Within LAK, Sc2Hf2CuAg3 (space group I4mm) (remark: doubtful: it includes the strain energy of another functional's geometry) is found to have an energy of mixing from ScHfCu2 and ScHfAg2 in the P4/mmm structure of 16.51 meV/atom.